DFT results

compound, space group, case, method, average DOS within approximately ±0.4 eV of the Fermi level [states/eV per atom]
Cr3Si-type PtMo₃, -, -, r2SCAN+SOC, 0.925
NiMoNb₂, "P4/mmm, No. 123", "vanadium incorporated on the Nb sublattice, 1 in 16", HSE06, 0.567